DFT results

formula & symmetry & system & theory & remark & result \\
\hline
orthorhombic Nb$_3$Mo$_2$Ru & #65 & +1.5% (001) biaxial strain & DFT (r2SCAN) & - & distance from Ru to its farthest first-shell neighbor 2.802 Å; strain along the (001) plane normal -0.991 % \\
orthorhombic TaPt$_3$ & #59 & using the TaAu$_3$ cell parameters & DFT (r2SCAN) & - & D(E) averaged from about 0.4 eV below to about 0.4 eV above E$_F$ 0.587 states/eV per atom \\
rhombohedral CoAg & #166 & FM state & mBEEF & - & net magnetization 0.92 Bohr magnetons per atom \\
rhombohedral Mn$_2$Pd$_4$InAs & #166 & - & MACE-MPA-0 (machine-learned potential) & - & cell volume per atom 16.0 Å³ per atom \\
MnPd8 & I4/mmm & spins ferromagnetic & DFT (PBEsol) & - & enthalpy of formation -0.09 eV atom⁻¹ \\
tetragonal ScRuAl$_5$ & #123 & - & PET-OMat-S (machine-learned potential) & without LO-TO splitting & top zone-centre optical mode 361 cm-1 \\
rhombohedral Fe$_3$PtSi$_4$ & #146 & - & DFT (r2SCAN) & - & highest spin magnetic moment among all atomic sites 0.851 μB \\
rhombohedral CaBi$_2$TiO$_6$ & #146 & - & DFT (r2SCAN) & - & ρ 7.088 g cm⁻³; avg. NN distance r$_{NN}$ 2.079 Å; cell parameter a 5.800 Å; unit-cell parameter c 14.52 Å; average of the 3 shortest interatomic distances from the Ti site 1.899 Å \\